First-principles data

r2SCAN ΔSCF on r2SCAN+rVV10 geometries gives a surface Hf atom (bonded to 6 O; 1.7 Å below the adsorbate-free surface's top heavy atom) beside adsorbed atomic O on aminated m-HfO$_2$(001) (3.8 μ-NH$_2$ nm⁻², 3.8 μ-OH nm⁻²) (coverage 0.95 × 10¹⁴ cm⁻²) (remark: its lab check passed, but had no case like this; the surface is metastable, as it has a lower form; at best metastable, as a reacted form is lower; a bond of the surface opens; less sure for a transition metal in a compound) a XPS chemical shift of Hf 4f7/2 from the substrate component of 0.09 eV, an initial-state contribution to the Hf 4f7/2 core-level shift relative to the substrate peak of -0.07 eV and a final-state contribution to the Hf 4f7/2 core-level shift relative to the substrate peak of 0.16 eV.